{"formula": "MgIn2Se2Te2", "sg": "C2", "case": "-1.2% biaxial strain in the (001) plane", "xc": "GW (G₀W₀@HSE06)", "computed E_g^dir [eV]": 2.304}
{"formula": "HZn2PS5", "sg": "P-1", "xc": "r2SCAN meta-GGA", "enthalpy of formation [eV per atom]": -0.50}